DFT results

Compound  System  Method  Remark  Increase in s-electron count within the atomic sphere relative to the same atom without the defect
amorphous InGaZnO4 (cooled at 270 K/ps)  Ga atom (with a share of the trapped electrons; neighbours O at 1.89, 1.89 and 1.95 Å; nearest metal Zn at 2.53 Å; 1.45 Å from the defect) at an O vacancy (charge 0; the missing O was bonded to 1 In, 1 Ga and 2 Zn; nearest metals Ga at 1.5 Å, Zn at 1.8 Å, In at 2.3 Å, Zn at 2.6 Å and Ga at 3.4 Å)  r²SCAN  a learned potential made the glass; the structure isn't a minimum in HSE06; includes a lasting rearrangement of the glass  0.11